DFT results

According to r2SCAN with a full core hole, an O atom (neighbours Ga at 1.89 Å (which has 4 O), In at 2.03 Å (4 O), Zn at 2.09 Å (4 O); 2.01 Å from the defect) at an O vacancy (charge 0; the missing O was bonded to 1 In, 2 Ga and 1 Zn; nearest metals Zn at 1.7 Å, Ga at 1.8 Å, Ga at 1.9 Å, In at 2.5 Å and Zn at 3.7 Å) in low-density non-crystalline InGaZnO4 (mass density 5.24 g/cm³) (remark: such values missed their lab check; a learned potential made the glass) has a shift in the O K-edge absorption threshold with respect to the same atom without the defect of 0.13 eV and an O K-edge XAS centroid shift vs. the same atom in the defect-free structure of -0.18 eV.